a-In-Zn-O (cation ratio In:Zn = 1:1), metal with a share of the trapped electrons at an O vacancy holding one H (charge -1; with two electrons trapped on metals) by HSE06 ΔSCF on r2SCAN geometries (remark: not checked against measurements; a learned potential made the glass; most sites may ionize in a larger cell; some sites aren't minima in HSE06; most sites are probably less stable than at charge +1) => site-to-site variation (1σ) in the In 3d core-level shift across the 20 sites where the atom in question is In 0.29 eV